First-principles data

DD-r²SCANH predicts that tetragonal AgScTe₂ in P4̄2₁m has a calculated E_gap of 0.90 eV.